First-principles data

Q: What does HSE give for Sn₃U (P4/mmm) ((110) plane strained biaxially by +4.5%, remaining dimensions unchanged)?
A: The total magnetic moment per atom is 0.0 μB/atom.

Q: What does GGA-PBEsol give for Co₆NiPd (Pm)?
A: The total magnetic moment per atom is 1.4 μB/atom.

Task: estimate the mBEEF result for MnNb₂Te₄ (C2/m) (magnetic ordering: UUD).
Answer: total magnetic moment per atom 0.2 μB/atom

Task: estimate the PBEsol+SOC result for MnAu2Ag6 (P-1).
Answer: total magnetic moment per atom 0.5 μB/atom

Q: What does GGA-PBEsol give for Cd₂MnNiZn₄ (P4/mmm)?
A: The total magnetic moment per atom is 0.4 μB/atom.

Q: What does GGA-PBEsol give for Fe3Co4Si (I41/amd)?
A: The total magnetic moment per atom is 1.7 μB/atom.

Task: estimate the GGA-PBEsol result for CdO₁₀V₄ (Amm2) ([001] axis strained uniaxially by -0.75%).
Answer: total magnetic moment per atom 0.1 μB/atom

Q: What does HSE03 give for AlFeGe (I4mm)?
A: The total magnetic moment per atom is 0.3 μB/atom.

Q: What does GAM give for CrMnNi₆ (P4/mmm)?
A: The total magnetic moment per atom is 0.9 μB/atom.

Q: What does HSE give for CrI₆MgRb (P312)?
A: The total magnetic moment per atom is 0.3 μB/atom.

Q: What does r2SCAN+rVV10 give for Ni2Ir4GaAl (P4/mmm)?
A: The total magnetic moment per atom is 0.5 μB/atom.

Q: What does mBEEF give for CdV (P2₁/m)?
A: The total magnetic moment per atom is 0.2 μB/atom.